| compound | space group | system | method | remark | result |
|---|---|---|---|---|---|
| monoclinic ordered In₂S₁.₅Se₁.₅ | C2 | (100) facet, 19.6 Å film | DFT-HSE06 | - | calculated band gap 1.07 eV |
| cubic ordered Ba₀.₅Sr₀.₅Al₂ | F4̄3m | point defect K_Sr, 1 in 4 | DFT-r2SCAN | - | substitution energy 1.25 eV |
| LiFeO3 | P1 | Mn substituting for Fe (site 2 of 2), 1 in 6 | r²SCAN+rVV10 | not the ground state; doubtful: it includes the strain energy of another functional's geometry | substitution energy -1.21 eV |
| Rb2NaMnO4 | P21/m | (010) surface, 11.9 Å film | HSEsol | - | calculated band gap 3.27 eV |